Calculated properties

* monoclinic SSe₂Sn₄Te [Pm]: rev-vdW-DF2 theoretical bandgap energy 0.5 eV
* tetragonal CuRbTe [P4/nmm], cobalt at the copper position (Co_Cu), 1-in-8 doping, with +1% equibiaxial strain parallel to (001): PBE substitution energy 1.3 eV
* monoclinic Bi₂Sb₂Se₃Te₃ [Cm], isolated sheet, layer number N = 1: HSE06@PBE (remark: doubtful) ionization potential (IP) 5.8 eV
* tetragonal Co₂FeNi₄Pt [P4̄m2], neutral cobalt-on-iron antisite (Co_Fe), 32-atom simulation cell: PBEsol average outward breathing displacement of the defect's nearest neighbours -0.008 Å, maximum host-atom displacement 0.017 Å
* L12 PdCu3 [Pm-3m], (111) surface, 8.4 Å film: PBEsol γ_surf 1.7 J m⁻²
* rhombohedral AsBe₂P₃Pb₂ [R3m]: PET-OMAD-S (machine-learned potential) ΔH_f 0.1 eV/atom
* tetragonal AsIn₂Sb [P4̄m2]: PBE cell volume per atom 33 A^3/atom
* Fe2S3 [R-3c]: AM05 density of states within about 0.4 eV of the Fermi energy 0.769 states/eV per atom
* NTi, chlorine at the nitrogen position (Cl_N), on 1 of 16 sublattice sites: LDA (remark: doubtful: it includes the strain energy of another functional's geometry) substitution energy 4.3 eV
* argutite (GeO₂), (001) face, film thickness 7.3 Å: LDA (remark: doubtful: it includes the strain energy of another functional's geometry) γ_surf 2.7 J m⁻²
* Hf2CSi [Pmn21], (100) surface, 6.4 Å film: PBEsol density of states within about 0.2 eV of the Fermi energy 0.391 states/eV per atom
* rhombohedral Ba₂N [R3̄m], (101̄1) face, film thickness 6.7 Å: PBEsol ⟨d_NN⟩ 2.561 Å, film thickness t from the outermost nuclear positions 4.482 Å, minimum nearest-neighbour distance 2.555 Å
* orthorhombic CaF₂ [Pnma], (010) face, film thickness 5.5 Å: PBE γ_surf 0.5 J m⁻²; vs experiment: CaF2 (Fm-3m): surface energy 0.45 J/m² (experimental)
* orthorhombic ClCrO [Pmmn], isolated sheet, layer number N = 1: rev-vdW-DF2 energy of cleavage 0.2 J m⁻²
* rhombohedral CoRh [R3̄m]: PBE net magnetization 1.1 μB/atom
* rock-salt LaSe [Fm3̄m], (001) face, film thickness 15.3 Å: PBEsol (remark: doubtful: it includes the strain energy of another functional's geometry) γ_surf 0.6 J m⁻²
* rhombohedral CHf₂N [R3̄m], tungsten at the hafnium position (W_Hf), on 1 of 14 sublattice sites: PBEsol substitution energy 2.8 eV
* PdNiGe2 [Pmc21], (010) surface, 18.0 Å film: PBEsol E_vac − E_F 4.4 eV
* monoclinic Pb₇S₈Sb [Cm], near configuration: PBEsol (remark: doubtful) binding energy E_b of the defect pair (negative for attraction) 0.041 eV
* tetragonal CCrNb [P4/nmm], (100) face, film thickness 4.6 Å: PBEsol (remark: doubtful) γ_surf 3.5 J m⁻²
* monoclinic GeN₈Si₂Sn₃ [Pm], boron at the silicon position (B_Si) (site 1 of 2), on 1 of 4 sublattice sites: LDA lattice parameter a 8.096 Å, unit-cell parameter b 3.199 Å, lattice parameter c 8.199 Å, avg. dopant–NN distance (4 neighbors) 1.780 Å, relative change in volume per atom 0.389 %
* rhombohedral LiScTe₂ [R3m], (112̄0) face, film thickness 4.6 Å: PBEsol γ_surf 0.1 J m⁻²
* rhombohedral GaInO₄Zn [R3m], neutral oxygen vacancy (V_O) (next to 1 Ga and 3 In), 28-atom simulation cell: PBE average outward breathing displacement of the defect's nearest neighbours 0.009 Å, maximum host-atom displacement 0.164 Å
* TaNb3Se8 [P2/m]: PBEsol density of states within about 0.4 eV of the Fermi energy 0.643 states/eV per atom
* defect chalcopyrite Ga₂S₄Zn [I4̄], antimony at the zinc position (Sb_Zn), on 1 of 5 sublattice sites: mBJ net spin magnetisation per cell 1 Bohr magnetons, maximum local spin moment 0.291 Bohr magnetons
* orthorhombic CGeSi₂ [Pmn2₁], (100) face, film thickness 12.4 Å: PBE γ_surf 1.2 J m⁻²
* Ni2TiSnO6 [R3]: PBEsol maximum local spin moment 1.515 Bohr magnetons
* cubic Cu₂O [Pn3̄m], (111) face, film thickness 9.8 Å: LDA EA 4.7 eV; vs experiment: Cu2O (cuprite, Pn-3m): electron affinity 3.1 eV (300 K, approximate value)
* Si₂Ta, thin (0001)-oriented layer, ca. 9 Å thick, outermost silicon exchanged for tin: PBEsol theoretical bandgap energy 0.0 eV
* orthorhombic AlAs₂Ga₂P [Imm2], neutral gallium-on-aluminum antisite (Ga_Al), 30-atom simulation cell: PBEsol average outward breathing displacement of the defect's nearest neighbours -0.004 Å, maximum host-atom displacement 0.008 Å
* tetragonal Ag₂H₂Pd [I4/mmm]: PET-MAD-S 1.6 (machine-learned potential) cell volume per atom 12 A^3/atom
* InGaAl2N4 [P3m1], (11-20) surface, 6.5 Å film: PBE ionization potential (IP) 5.5 eV